tetragonal Ba2InO3F (space group P4/nmm, No. 129), +1% biaxial strain parallel to (001); GW (G0W0 from HSE06); theoretical lowest direct band-gap energy E_dir: 4.986 eV
tetragonal CaC2 (space group P42/mnm, No. 136); DD-PBE0; theoretical lowest direct band-gap energy E_dir: 4.391 eV
zinc-blende MgSe (space group F-43m), +1.2% shear strain between [001] and [110]; SCAN0; theoretical lowest direct band-gap energy E_dir: 4.616 eV [measured: unstrained MgSe (zinc blende, F-43m): band gap 4.05 eV (300 K)]
rhombohedral PbZn4Se3Te2 (space group R3m, No. 160), keeping the CdZn4Se3Te2 lattice; DFT-HSE06; theoretical lowest direct band-gap energy E_dir: 1.531 eV
AgYTe2 (space group R3m); B3LYP; theoretical lowest direct band-gap energy E_dir: 1.857 eV
rhombohedral CoIr3Sb4S4 (space group R3, No. 146); r2SCAN+rVV10; theoretical lowest direct band-gap energy E_dir: 1.534 eV
orthorhombic Al3GaSb2Bi2 (space group Fmm2, No. 42); WC (remark: doubtful: the gap is so narrow that the bands may be crossed or inverted); theoretical lowest direct band-gap energy E_dir: 0.083 eV
Mg2Zn3S5 (space group I4/mmm); B3PW91; theoretical lowest direct band-gap energy E_dir: 2.559 eV